ZnAu₄Hf (space group Cmmm, No. 65); DFT-r2SCAN; volume: 17 Å³/atom
Sc₂S₂Te (space group Immm, No. 71), (100) plane strained biaxially by +3%; PET-OMAD-S (machine-learned potential); energy relative to the unstrained cell: 14.60 meV/atom; mean in-plane stress, positive in tension: 3.053 GPa